Computed values

When GdCu2 (#74) is calculated with MS-PBEl, the density of states N(E) averaged over approximately E_F ± 0.4 eV is 0.638 states/eV per atom, the spin polarization around the Fermi energy is 7.18 % and the largest local spin magnetic moment μ_spin is 6.952 Bohr magnetons.
When Ir3PtCoNi (#7) (m/n superlattice, m = 2, n = 2) is calculated with r²SCAN, the density of states N(E) averaged over approximately E_F ± 0.4 eV is 1.075 states/eV per atom, the spin polarization around the Fermi energy is -19.93 % and the largest local spin magnetic moment μ_spin is 2.129 Bohr magnetons.
When Zr8MnNi (#12) (m/n superlattice, m = 2, n = 2) is calculated with BEEF-vdW, the density of states N(E) averaged over approximately E_F ± 0.4 eV is 1.178 states/eV per atom.
When V6AlGa (Pm-3) (1 + 1 superlattice) is calculated with r²SCAN, the density of states N(E) averaged over approximately E_F ± 0.4 eV is 1.173 states/eV per atom, the spin polarization around the Fermi energy is -18.18 % and the largest local spin magnetic moment μ_spin is 0.480 Bohr magnetons.
We ran vdW-DF3-opt1 on NbSeS (R3m) (2 + 2 superlattice) and found that its density of states N(E) averaged over approximately E_F ± 0.4 eV is 0.729 states/eV per atom.
When AgInSeS (#7) (m/n superlattice, m = 2, n = 2) is calculated with PBEsol, the density of states N(E) averaged over approximately E_F ± 0.4 eV is 0.172 states/eV per atom.
We ran vdW-DF-C09 on HfZrTi2Ir2 (Imm2) (1 + 1 superlattice) and found that its density of states N(E) averaged over approximately E_F ± 0.4 eV is 0.772 states/eV per atom.
When ZrScCu4Ag6 (#25) (m/n superlattice, m = 1, n = 1) is calculated with r²SCAN, the density of states N(E) averaged over approximately E_F ± 0.4 eV is 0.480 states/eV per atom.